r2SCAN+rVV10 run on AgPbBr3 [R-3, no. 148] finished: bulk elastic modulus = 34 GPa
r2SCAN+rVV10 run on ThTiF8 [Pm, no. 6] finished: bulk elastic modulus = 31 GPa
DFT-r2SCAN run on Ba2PdCu3 [P6/mmm, no. 191] finished: bulk elastic modulus = 48 GPa
r2SCAN+rVV10 run on CsPb2ScO6 [C2/m, no. 12] finished: bulk elastic modulus = 47 GPa
DFT-r2SCAN run on ScHf4Ga4Sb [Pmmn, no. 59] finished: bulk elastic modulus = 108 GPa
DFT-r2SCAN run on sulvanite-type copper niobium sulfide finished: bulk elastic modulus = 43 GPa
DFT-PBE run on Ti3O2N2H [P-3m1, no. 164] finished: bulk elastic modulus = 230 GPa
r2SCAN+rVV10 run on CsPbLaF6 [P3, no. 143] finished: bulk elastic modulus = 60 GPa
r2SCAN+rVV10 run on Tl2YAgTe3 [P21/m, no. 11] finished: bulk elastic modulus = 35 GPa
DFT-r2SCAN run on YbOsIrB2 [Fdd2, no. 43], nonmagnetic calculation finished: bulk elastic modulus = 196 GPa
DFT-r2SCAN run on ZrIrSi [Pnma, no. 62] finished: bulk elastic modulus = 216 GPa
DFT-r2SCAN run on Os3Sb2As4 [P21/c, no. 14] finished: bulk elastic modulus = 162 GPa